Calculated properties

monolayer BiOCl on Rh(111); r²SCAN+rVV10; unrelaxed work of separation W_sep 0.596 J/m²; interfacial spacing 2.492 angstrom; WF of the contact 5.257 eV; E_vac(with sheet) − E_vac(without sheet) -0.715 eV
cubic AlAs(110) on top of tetragonal CdSiAs2(110), lattice match 3; r²SCAN+rVV10 with dielectric-dependent hybrid r²SCAN band edges (remark: this method missed its lab check); valence band step from CdSiAs2 to AlAs -0.41 eV; conduction band step from CdSiAs2 to AlAs 0.29 eV
cubic Ba2MgWO6(110)/orthorhombic MgB7(010); r²SCAN+rVV10; work of separation (WoS) 1.94 J/m²; shortest interatomic distance across the interface 1.47 angstrom; interfacial dipole -0.59 eV
tetragonal InPS4(100) contacted by TiSi2(001) (Fddd); r²SCAN+rVV10 with HSE06 band edges (remark: this method failed a lab check: a barrier's change between two metals on one substrate); Schottky barrier Φn 1.76 eV; Schottky barrier Φp 1.70 eV
In0.375Al0.625P/GaP interface, (001) orientation, at the in-plane lattice constant of GaP; HSE06 + SOC; conduction band step from In0.375Al0.625P to GaP 0.462 eV; valence band step from GaP to In0.375Al0.625P -0.189 eV; calculated energy gap of In0.375Al0.625P 1.945 eV; calculated energy gap of GaP 2.218 eV
orthorhombic AuSn4(010)/rock-salt ErAs(100); r²SCAN+rVV10; work of separation (WoS) 0.89 J/m²; shortest interatomic distance across the interface 2.49 angstrom; junction contact potential 0.11 eV
Fm-3m MgSe(100) on Pa-3 PtAs2(100); r²SCAN+rVV10; work of separation (WoS) 0.53 J/m²; shortest interatomic distance across the interface 2.47 angstrom; interfacial dipole -1.20 eV
GaAs0.75P0.25/Si0.125Ge0.875 interface, (110) orientation, at the in-plane lattice constant of Ge; HSE06 + SOC; valence band step from Si0.125Ge0.875 to GaAs0.75P0.25 -0.575 eV; calculated energy gap of GaAs0.75P0.25 1.472 eV; calculated energy gap of Si0.125Ge0.875 0.767 eV